Calculated properties

[r2SCAN] LaNi2AsP (P4/nmm): mean imaginary part of the interband dielectric function from 800 to 2500 nm = 31
[r2SCAN] Hf4C2AsP (P-6m2): mean imaginary part of the interband dielectric function from 800 to 2500 nm = 8.4
[r2SCAN] Ta4CoNi (I422): mean imaginary part of the interband dielectric function from 800 to 2500 nm = 50
[r2SCAN] YZnGa2 (Cmcm): mean imaginary part of the interband dielectric function from 800 to 2500 nm = 33
[r2SCAN] Mn5Co (P4/mmm): mean imaginary part of the interband dielectric function from 800 to 2500 nm = 26
[r2SCAN] YNi2Sb (P63/mmc): mean imaginary part of the interband dielectric function from 800 to 2500 nm = 26
[r2SCAN] LaY2Rh2 (Cmcm): mean imaginary part of the interband dielectric function from 800 to 2500 nm = 29
[r2SCAN] PdSnAs (P21/c): mean imaginary part of the interband dielectric function from 800 to 2500 nm = 31
[r2SCAN] PtCu2Au (P4/mmm): mean imaginary part of the interband dielectric function from 800 to 2500 nm = 24
[r2SCAN+rVV10] Y6GeTe5 (C2/m): mean imaginary part of the interband dielectric function from 800 to 2500 nm = 13
[r2SCAN] ScPtAl5 (P4/mmm): mean imaginary part of the interband dielectric function from 800 to 2500 nm = 18
[r2SCAN] NdNi2As2 (P4/nmm): mean imaginary part of the interband dielectric function from 800 to 2500 nm = 34
[r2SCAN] Ag3Mg2SnS6 (C2/m): mean imaginary part of the interband dielectric function from 800 to 2500 nm = 2.7
[r2SCAN] Sr2AgAl4Ge3 (P-4m2): mean imaginary part of the interband dielectric function from 800 to 2500 nm = 29
[r2SCAN] SrZn2InGe (I4mm): mean imaginary part of the interband dielectric function from 800 to 2500 nm = 16
[r2SCAN] ScZrMo2C3 (Cm): mean imaginary part of the interband dielectric function from 800 to 2500 nm = 29